| compound | space group | system | functional | remark | result |
|---|---|---|---|---|---|
| one Zn atom on free-standing monolayer 1H-TaS2 with one Ta vacancy | - | - | RPBE on rev-vdW-DF2 geometries | the same calculation in r2SCAN+rVV10 missed its lab check | E_b at the lowest-energy site, relative to the free atom (positive = bound) 2.81 eV; E_TS (through-sheet penetration, free atom = 0) -1.79 eV; energy relative to an adatom on the pristine sheet at its deepest site -2.55 eV; transition-state energy for passing through the sheet, relative to an adatom on the pristine sheet -1.53 eV |
| reaction intermediate along the gas-phase insertion pathway from ZrF4 and SiCl2 to Zr(SiCl2F)F3 | - | singlet state, after bond formation but before bond cleavage | PW6B95-D3(BJ)//ωB97X-D3(BJ) | not checked against measurements | ΔH_298 with respect to the isolated reactants -97.4 kJ mol⁻¹ |
| isolated neutral Mo–Bi atom pair | - | state: lowest found, energy reference: free atoms | scalar-relativistic Hartree-Fock | not checked against measurements; lacks spin-orbit coupling, which matters here | pair potential V(r) at r = 2 Å 7.138 eV; pair potential V(r) at r = 2.2 Å 3.049 eV; pair potential V(r) at r = 2.4 Å 1.113 eV |
| a-InGaZnO (In:Ga:Zn = 4:2:3) | - | O atom (bonded to 3 In; 2.97 Å from the defect) at interstitial H (charge -1; as H on metal; nearest metals In at 1.8 Å, Ga at 2.3 Å, Ga at 2.7 Å, Zn at 2.8 Å and Zn at 3.0 Å) | r2SCAN meta-GGA | such values missed their lab check; a learned potential made the glass; usually not the lowest form at this charge | ¹⁷O quadrupole coupling constant (C_Q) 5.39 MHz; asymmetry parameter of the nuclear quadrupole interaction 0.09 |
| single Au adatom on suspended graphene containing a H-passivated divacancy, one H on each of its 4 edge atoms | - | - | rev-vdW-DF2 on r²SCAN+rVV10 geometries | not checked against measurements | penetration barrier through the sheet from the landing site 2.13 eV |
| W-site Mo in amorphous W64B20N16 | - | average over sites | r2SCAN meta-GGA | not checked against measurements; a learned potential made the glass | substitutional energy with respect to bulk molybdenum and bulk tungsten -0.24 eV |
| hydrogen at the coincidence-lattice interface of copper (111) with the (0001) face of β-phase Si3N4 | - | one solute per 0.50 nm² of interface, lattice-matched at 9:1 surface cells with a 0° twist, mismatch strain of -0.3% and -0.3% taken up by Si3N4 | DFT (PBEsol) | not checked against measurements; an idealized interface, with no sites tried inside the Si3N4 | segregation energy at the most stable site, relative to an interstitial site in bulk Cu (negative = favorable segregation) -0.16 eV |
| a-InGaZnO (In:Ga:Zn = 1:2:1) | - | O atom (of a hydroxyl; neighbours Ga at 2.15 Å (which has 5 O), In at 2.19 Å (6 O), In at 2.27 Å (3 O); H at 0.969 Å; 0.97 Å from the defect) at interstitial H (charge -1; as a hydroxyl; nearest metals In at 2.6 Å, Ga at 2.6 Å, In at 2.6 Å, Ga at 2.9 Å and Ga at 3.3 Å) | r2SCAN meta-GGA | such values missed their lab check; a learned potential made the glass; metals trap two of the electrons, and in HSE06 such forms are almost never as stable as charge +1; includes a lasting rearrangement of the glass | ¹⁷O quadrupole coupling constant (C_Q) -5.80 MHz; asymmetry parameter of the nuclear quadrupole interaction 0.26 |
| scandium trialuminide | Pm-3m, #221 | diffusion of interstitial I, resting state: I_Al + kicked-out Al | RPBE + harmonic transition-state theory on rescaled r²SCAN geometries and vibrations | not checked against measurements; the small cell strains the interstitial, raising its energy; the small cell strains the saddle, raising its energy; most of the impurity would be trapped at vacancies, so a measured diffusivity would be lower | log₁₀[D(100 °C)/(m² s⁻¹)] -23.0; log₁₀[D(400 °C)/(m² s⁻¹)] -15.9; log₁₀[D(800 °C)/(m² s⁻¹)] -12.5; activation energy for diffusion from the Arrhenius slope at 400 °C 1.19 eV; base-10 logarithm of the Arrhenius prefactor for diffusion in m²/s at 400 °C -6.9 |
| polar orthorhombic Hf0.5Zr0.5O2 (space group Pca2_1) with 6.25% of the cations replaced by Ca and 12.5% by Nb | - | fully relaxed Hf13Zr13Nb4Ca2O64 supercell, one special quasi-random structure | HSE06 hybrid DFT | not checked against measurements | lattice parameter a 5.266 Å; unit-cell parameter b 5.039 Å; lattice constant c 5.080 Å |
| SiO2(101) surface (α-cristobalite) bearing 4.9 OH/nm² as single silanols | - | reaction O-MoCl4* + SiH4 → O-MoHCl3* + SiH3Cl (ligand swap with a co-reactant; following O-H* + MoCl5 → O-MoCl4* + HCl; the grafted Mo is bonded to one O of the surface), in-plane supercell area 1.63 nm² | r²SCAN+rVV10 | not checked against measurements | activation energy from the adsorbed state 0.60 eV; energy of the transition state above the separated reactants 0.43 eV; reverse activation barrier measured from the adsorbed final state 0.78 eV; overall kinetic barrier for reaction and desorption (largest cumulative climb between any state and a later one) 0.60 eV |
| solid Ru(tmeda)(acac)2 | - | molecular crystal, space group P-1, 2 formula units per primitive cell | r²SCAN+rVV10//rev-vdW-DF2 | the same calculation in rev-vdW-DF2 missed its lab check on differences between like compounds | sublimation energy at 0 K without ZPE 139.0 kJ mol⁻¹; sublimation enthalpy at 298 K from the static energy with a −2RT correction 134.1 kJ mol⁻¹ |
| a-Si3N4 with 4.3 NH2/nm² and 4.3 NH/nm² | - | MoF6 adsorbed, in-plane cell area 1.16 nm² | transition-state theory on optB88-vdW//r²SCAN+rVV10 | not checked against measurements; one patch of a glass that a learned potential made; the slab has a lower form | Arrhenius activation energy of molecular desorption at 250 °C 1.00 eV; decadic logarithm of the molecular desorption rate constant in s⁻¹ at 150 °C 5.6; decadic logarithm of the molecular desorption rate constant in s⁻¹ at 250 °C 7.9; decadic logarithm of the molecular desorption rate constant in s⁻¹ at 350 °C 9.4; decadic logarithm of the molecular desorption rate constant in s⁻¹ at 450 °C 10.5 |
| gas-phase reaction Al(C2H5)2Cp → Al(C2H5)2 + Cp | - | - | ωB97M(2)//PBE0-D3(BJ) | not checked against measurements | enthalpy of reaction at 298 K 347.9 kJ mol⁻¹ |
| wurtzite AlN with 8.33% Mg and 8.33% Zr on the cation sublattice | - | (0001) monodomain film, in-plane biaxial strain -2%, a single quasi-random Al40Mg4Zr4N48 configuration | DFT-LDA | not checked against measurements | elastic constant C11 371 GPa; elastic constant C12 169 GPa; elastic constant C13 126 GPa; elastic constant C33 345 GPa; elastic constant C44 90 GPa |
| the gas-phase silylation Ni(CH2CHCH2)Cp + SiH2Cl2 → Ni(SiHCl2)Cp + CH3CHCH2 | - | - | transition-state theory with Eckart tunneling on PBE0-D3(BJ)//ωB97X-D3(BJ) | not checked against measurements; part of the path wasn't followed, so the barrier may be higher | log10 k at 100 °C (high-pressure limit, k in cm³ molecule⁻¹ s⁻¹) -21.4; log10 k at 200 °C (high-pressure limit, k in cm³ molecule⁻¹ s⁻¹) -20.0; log10 k at 300 °C (high-pressure limit, k in cm³ molecule⁻¹ s⁻¹) -19.1; log10 k at 400 °C (high-pressure limit, k in cm³ molecule⁻¹ s⁻¹) -18.4 |
| gas-phase EI fragmentation CH3I + e⁻ → [CH3]⁺ + I + 2e⁻ | - | - | B2GP-PLYP-D3(BJ)//ωB97X-D3(BJ) | this method's mean absolute error is over its lab check's limit | 0 K thermochemical threshold energy 12.05 eV |
| InGaZnO4 | P2/m | Zn on Ga's site next to interstitial H, Ga and Zn ordered in rows, charge +1, spin 1/2, about C1 symmetry, nucleus: H with 1 O at 0.97 Å, part of the defect, 3.55 Å from the atom with the most spin | PBEsol on HSE06 geometries | - | ¹H isotropic hyperfine coupling constant -0.13 MHz; electron–nuclear dipolar coupling A_dip of ¹H (A∥ = A_iso + 2A_dip) 0.71 MHz; Voronoi atomic spin population ρ 0.000 electrons |
| gas-phase ligand-exchange reaction Zn(CH3)2 + BH3 → ZnH(CH3) + BH2CH3 | - | - | ωB97X-D3(BJ) | - | newly formed Zn–H bond distance in product 1 1.54 Å; Mayer bond index for the Zn-H bond formed in the first product 0.94; Hirshfeld partial charge on the Zn atom of the first product 0.41 e; B-C distance (new bond, second product) 1.56 Å; Mayer bond order of the new B-C bond in the second product 1.16; Hirshfeld charge on B in the second product 0.18 e |
| amorphous In-Zn-O with In:Zn = 5:1 | - | In atom (neighbours O at 2.08, 2.16, 2.18, 2.19 and 2.33 Å; nearest metal Zn at 3.12 Å; 2.14 Å from the defect) at an O vacancy (charge +1; the missing O was bonded to 3 In; nearest metals In at 1.9 Å, In at 2.0 Å, In at 2.1 Å, In at 3.5 Å and In at 3.8 Å) | r2SCAN meta-GGA | not checked against measurements; a learned potential made the glass; it may ionize in a larger cell; this method's Ga and In couplings were 30 to 70% too small in two measured radicals; the isotropic part lacks core polarization; this form is never the stable one in HSE06 | ¹¹⁵In isotropic hyperfine coupling constant 537 MHz; smallest-magnitude eigenvalue of the In-115 hyperfine matrix 521 MHz; middle eigenvalue of the In-115 hyperfine matrix (ordered by magnitude) 523 MHz; largest-magnitude eigenvalue of the In-115 hyperfine matrix 568 MHz |
| Cl replacing Si at the Σ3 (111)[1-10] symmetrical tilt grain boundary in C1 NiSi2 | - | solute on the roomiest Si site, 0.88 nm² of boundary per solute atom | r2SCAN meta-GGA | not checked against measurements | E_seg relative to a substitutional site in bulk NiSi2 (negative if bound) -2.11 eV |
| gas-phase dissociative electron attachment e⁻ + FeCpH(CO) → FeCp(CO)⁻ + H | - | - | B2GP-PLYP-D3(BJ)//ωB97X-D3(BJ) | not checked against measurements | 0 K thermochemical threshold energy 1.71 eV |
| 4H-carborundum | P63mc, #186 | F(C)–N(C) complex, most stable geometry for each charge state | DD-r²SCAN | the pair may not be bound; not checked against measurements | min eig(P_ij), elastic dipole tensor, q = +2, E_F − E_VBM = 0 (positive for expansion) -8.0 eV; intermediate principal component of the defect elastic dipole in charge state +2, Fermi energy at the valence-band maximum, positive for a defect that expands the host -1.0 eV; P_1 in the +2 charge state for E_F = E_v (elastic dipole principal values ordered P_1 ≥ P_2 ≥ P_3, positive for dilatation of the crystal) 15.7 eV |
| elemental silicon | Fd-3m, #227 | Si-site N impurity at the Frank partial bounding an extrinsic stacking fault, Burgers vector 1/3⟨111⟩, line along ⟨110⟩, fault plane (111), core structure: 5/7 ring, with every atom fourfold, one defect per 15.4 Å of line | r2SCAN meta-GGA | - | nearest-neighbour distance of N in the bulk, charge state 0 1.84 Å; Löwdin charge of N in the bulk, charge state 0 -0.86 e; Hirshfeld-projected atomic moment of nitrogen in the bulk for defect charge 0 0.07 μB; relaxation volume Ω_rel in the bulk for charge state 0 -18.7 Å³ |